DFT results

monoclinic HfO₂, Li(Hf) defect, charge -2, spin 1/2, about C1 symmetry, nucleus: Li with 5 O at 1.93 to 2.27 Å, part of the defect, 2.18 Å from the atom with the most spin by HSE06 (remark: this charge is never the stable one) → isotropic ⁷Li hyperfine coupling a -1.69 MHz, axial ⁷Li hyperfine coupling b (A∥ = a + 2b) 2.16 MHz, quadrupole coupling eQVzz/h of ⁷Li -0.08 MHz, net spin on the atom (in its Voronoi cell) -0.003 electrons
InGaZnO₄ [P2/m], Li(Zn)-V(O) pair, Ga and Zn ordered in rows, charge 0, spin 1/2, on the O site with 3 In and 1 Zn at a mean 2.12 Å, about Cs symmetry, nucleus: Li with 4 O at 1.91 to 2.00 Å, part of the defect, 3.93 Å from the atom with the most spin by PBEsol on HSE06 geometries (remark: this charge is never the stable one) → isotropic ⁷Li hyperfine coupling a 0.84 MHz, axial ⁷Li hyperfine coupling b (A∥ = a + 2b) 0.58 MHz, quadrupole coupling eQVzz/h of ⁷Li -0.14 MHz, net spin on the atom (in its Voronoi cell) 0.033 electrons